Computed values

monoclinic HfO2(-111) hydroxylated to 2.3 bridged and 2.3 terminal OH groups/nm², surface Hf atom (bonded to 6 O, and to O of the adsorbate; 1.6 Å below the adsorbate-free surface's top heavy atom; one of 3 alike) beside intact adsorbed W(CO)6, surface coverage 0.76 nm⁻²
functional: r2SCAN+rVV10
remark: a bond of the surface opens
shortest bond length Hf-O: 2.06 Å
longest bond length Hf-O: 2.28 Å
bond length Hf-O (to the adsorbate): 2.22 Å